Computed values

BaSr3Ca2O6 (C2/m); DFT-LDA (remark: doubtful: the cell and its end members may not have kept one structure); mixing enthalpy with respect to P4/mmm SrCaO2 and P4/mmm BaSrO2: 3.493 meV per atom